Simulation summary

1. gaseous CHFBr2, name: dibromofluoromethane: ωB97M-V//ωB97X-D3(BJ) bromine 4p content of the orbital containing the added electron in the fragmented negative ion 91 %, carbon 2p content of the orbital containing the added electron in the fragmented negative ion 6 %, √⟨r²⟩ for the orbital holding the added electron in the fragmented anion 1.8 Å